Calculated properties

We ran r2SCAN meta-GGA on intermetallic Fe2Co5Ni2Pd3 [No. 12] and found that its density of states within about 0.4 eV of the Fermi level is 0.748 states/eV per atom, its spin polarisation near the Fermi level is -67.57 % and its largest spin moment on one atom is 3.192 μB. When CaAg2Se2 (calcium silver selenide) [No. 164] is calculated with DFT (PBEsol), the lowest optical phonon at the zone centre (negative if imaginary) is 65.05 cm⁻¹. When the neutral Ti vacancy (site 2 of 2) in WTi3O8 (tungsten titanium oxide) [No. 71] (36-atom cell) is calculated with HISS, the net spin moment of the cell is 2 μB and the largest spin moment on one atom is 0.416 μB. When In2Ga2P3As [Pm] is calculated with HISS, the theoretical widest gap near the Fermi level is 1.611 eV and the theoretical gap between filled and empty levels is 1.611 eV. When intermetallic Ta3Pt [No. 223] is calculated with SCAN+rVV10, the density of states within about 0.4 eV of the Fermi level is 0.928 states/eV per atom. We ran MACE-MPA-0+D3(BJ) (machine-learned potential) on a neutral Hf interstitial in HfPt2O6 (hafnium platinum oxide) [No. 162] (27-atom cell, from the pure elements) and found that its defect formation energy is -4.5 eV. When intermetallic Ta4CoAl [No. 124] is calculated with r2SCAN meta-GGA, the density of states within about 0.4 eV of the Fermi level is 0.782 states/eV per atom. We ran r2SCAN meta-GGA on substitutional Al on the Ga site in intermetallic CaPtPdGa2 [No. 119] (1 in 10) and found that its substitution energy is -0.1 eV. When a (001) thin film of IrNiO4 (iridium nickel oxide) (about 10 Å thick (on the ordered crystal's own axes), with S for the outermost O) is calculated with HSE06 hybrid DFT (remark: doubtful: the cells may be in different spin or electronic states, so their differences needn't come from the stated change), the theoretical smallest direct gap is 0.533 eV. We ran r2SCAN meta-GGA on the (11-20) surface plane of intermetallic Co3Ni [No. 166] (3.7 Å film) and found that its work function is 4.3 eV. When CaPb2SnS4 (calcium lead tin sulfide) [No. 10] is calculated with HSE06 hybrid DFT, the volume is 25 Å³ per atom. We ran PET-MAD-S 1.6 (machine-learned potential) on substitutional Sn on the Pt site in A15 V3Pt (1 in 8) and found that its substitution energy is 1.5 eV.